Q: What does r2SCAN+rVV10 with HSE06 band edges give for a Ba-site vacancy in BaMg2Sb2 (P-3m1) (in the growth regime where the defect forms most readily)?
A: The midgap formation energy is 0.99 eV.